formula; symmetry; system; method; nearest-neighbor Er-Te distance (charge state 0) [Å]; Er dopant offset from the lattice site at q = 0 [Å]; nearest-neighbor Er-Te distance (charge state -1) [Å]; Er dopant offset from the lattice site at q = -1 [Å]; nearest-neighbor Er-Te distance (charge state -2) [Å]; Er dopant offset from the lattice site at q = -2 [Å]
2H-MoTe2; P63/mmc; Er on Mo's site; HSE06 hybrid DFT; 2.91; 0.01; 2.90; 0.05; 2.90; 0.05